Computed values

We ran HISS on the (100) surface of In4AlPAs4 (space group I-4m2) (4.2 Å film) and found that its CBM depth below vacuum is 3.38 eV.